r²SCAN predicts that ZnCu2PtSc4 (R-3m, rhombohedral) has a permittivity at 633 nm (ε1) of -3.0 and a permittivity at 633 nm (ε2) of 8.9.
r²SCAN+rVV10 gives Y4SbPSe2 (P2/m) a permittivity at 633 nm (ε1) of 4.7 and a permittivity at 633 nm (ε2) of 3.8.
r²SCAN predicts that Ga4Zn7La3 (C2/m, monoclinic) has a permittivity at 633 nm (ε1) of -5.0 and a permittivity at 633 nm (ε2) of 29.
r²SCAN predicts that Zn3Pt12Ge (P4/mmm, tetragonal) has a permittivity at 633 nm (ε1) of -1.1 and a permittivity at 633 nm (ε2) of 44.
r²SCAN+rVV10 gives In2Po3 (Imm2, orthorhombic) a permittivity at 633 nm (ε1) of 13 and a permittivity at 633 nm (ε2) of 11.
r²SCAN gives HfGeS (I4/mmm, tetragonal) a permittivity at 633 nm (ε1) of 7.2 and a permittivity at 633 nm (ε2) of 8.6.
r²SCAN gives PdBaAsO6 (P312, trigonal) a permittivity at 633 nm (ε1) of 4.5 and a permittivity at 633 nm (ε2) of 0.48.
r²SCAN predicts that CuCo2V (Fm-3m, cubic) has a permittivity at 633 nm (ε1) of 14 and a permittivity at 633 nm (ε2) of 38.
r²SCAN predicts that GaCo3Nb2 (P6_3/mmc, hexagonal) has a permittivity at 633 nm (ε1) of -0.30 and a permittivity at 633 nm (ε2) of 28.
r²SCAN gives Ca2LaPd9 (R-3m) a permittivity at 633 nm (ε1) of -5.0 and a permittivity at 633 nm (ε2) of 21.
r²SCAN gives ZnNi2Nb2 (P4/mbm, tetragonal) a permittivity at 633 nm (ε1) of 6.7 and a permittivity at 633 nm (ε2) of 32.
r²SCAN+rVV10 gives Cu2Se (C2/m, monoclinic) a permittivity at 633 nm (ε1) of 6.8 and a permittivity at 633 nm (ε2) of 15.
r²SCAN gives WVNbTa (F-43m, cubic) a permittivity at 633 nm (ε1) of 2.3 and a permittivity at 633 nm (ε2) of 21.
r²SCAN+rVV10 predicts that BiInAu (C2/m, monoclinic) has a permittivity at 633 nm (ε1) of -22 and a permittivity at 633 nm (ε2) of 24.
r²SCAN predicts that Sn2NiY (Cmcm, orthorhombic) has a permittivity at 633 nm (ε1) of 3.3 and a permittivity at 633 nm (ε2) of 21.
r²SCAN predicts that LaPt4Zn (F-43m) has a permittivity at 633 nm (ε1) of 7.3 and a permittivity at 633 nm (ε2) of 23.